First-principles data

tetragonal HgPbCs₂Br₆ (P4/mmm, tetragonal), at p = 6 GPa | DFT (PBE) | volume 33.1 Å³/atom